{"formula": "t-HfO2:Sr (P42/nmc) with 6.25% Sr on the cation sublattice and 3.12% charge-compensating V_O on the O sublattice", "case": "epitaxially strained to the (111) plane of the polar phase at 0% biaxial strain, in its own lowest-energy orientation, single Hf30Sr2O62 SQS", "xc": "r2SCAN+rVV10", "remark": "the tetragonal cell is distorted, and is tetragonal only on average", "ECN of Sr": 7.4, "mean bond length around Sr [angstrom]": 2.497, "ECN of Hf": 6.7, "mean bond length around Hf [angstrom]": 2.135, "ECN of O": 3.4, "mean bond length around O [angstrom]": 2.142}
{"formula": "Sr-doped m-HfO2 (P21/c), 3.12 cat% Sr, with 1.56% compensating O vacancies", "case": "epitaxially strained to the (111) plane of the polar phase at -1% biaxial strain, in its own lowest-energy orientation, single Hf31SrO63 SQS", "xc": "r2SCAN+rVV10", "remark": "the monoclinic phase is strongly distorted", "ECN of Sr": 5.9, "mean bond length around Sr [angstrom]": 2.399, "ECN of Hf": 6.2, "mean bond length around Hf [angstrom]": 2.109, "ECN of O": 3.2, "mean bond length around O [angstrom]": 2.115}